MS1 run on SrPdP (space group I41md), (100) surface, 10.5 Å film finished: density of states within about 0.2 eV of the Fermi level = 0.519 states/eV per atom
evGW0@r2SCAN run on Ag4CoIr3Te8 (space group No. 166) (remark: doubtful: the step to a band edge, which was taken from another method's bands, may not hold here) finished: computed band gap = 1.0 eV
DFT-PBEsol run on Au6CuIn2 (space group No. 136) finished: volume = 17 Å³/atom
HSE06+D3(BJ) run on PbBrI (space group No. 166), Cu_i (q = 0) defect, 24 atoms per supercell, pure elements as reference (remark: doubtful: it includes the strain energy of another functional's geometry) finished: formation energy = 2.1 eV
hybrid DFT (HSE06) run on NiAl (space group No. 141), Cu_Ni defect, 1/18 substitution finished: density of states within about 0.4 eV of the Fermi level = 0.167 states/eV per atom
optB88-vdW run on BaMg2P2 (space group No. 139), Te_P defect, 1/18 substitution (remark: doubtful: it includes the strain energy of another functional's geometry) finished: substitution energy = 0.4 eV
DFT (LDA) run on Mg2ZnN2(100) surface (space group No. 12), film thickness 18.5 Å (remark: doubtful: it includes the strain energy of another functional's geometry) finished: surface energy = 1.4 J/m2
DFT-PBEsol run on Sc2IrPt3 (space group No. 166) finished: elastic Debye temperature = 329.0 K